{"formula": "Ga2AlSb3", "sg": "I-4m2", "xc": "optB88-vdW", "volume [Å³ per atom]": 30.6}
{"formula": "Sr2CdInBi4", "sg": "I-4m2", "xc": "PET-OMAD-S (machine-learned potential)", "remark": "without LO-TO splitting", "highest phonon wavenumber at q = 0 (without LO–TO splitting) [cm^-1]": 131}
{"formula": "La2PdCuSb4", "sg": "P-4m2", "case": "+3% biaxial strain in the (001) plane", "xc": "DFT-PBE", "density of states within about 0.2 eV of the Fermi energy [states/eV per atom]": 0.403}
{"formula": "NbRuNiSi2", "sg": "I-4m2", "xc": "DFT (LDA)", "calculated band gap Eg [eV]": 0.00}